Calculated properties

Compound	Space group	Method	Remark	Formation energy [eV/atom]
trigonal Pd2PtCoSi5	No. 156	OFR2	doubtful: it includes the strain energy of another functional's geometry	-0.29